Simulation summary

According to DFT-PBE, RhPtPb$_4$ in I422 has a single-crystal elastic constant C33 of 123.5 GPa, a single-crystal elastic constant C44 of 15.43 GPa, a ν$_{VRH}$ of 0.363, a polycrystalline longitudinal sound velocity of 2.854 km s⁻¹, a polycrystalline transverse sound velocity of 1.322 km s⁻¹ and a Θ$_D$ (elastic) of 154.3 K.
At the GLLB-SC level, Cd$_2$PI in P3m1 (remark: doubtful) shows a hole effective mass (harmonic mean over directions) of 0.199 m_0.